Computed values

Formula & Symmetry & Functional & Magnetic moment [Bohr magnetons per atom] \\
\hline
WBO3 & R-3c & DFT-HSE06 & 0.00 \\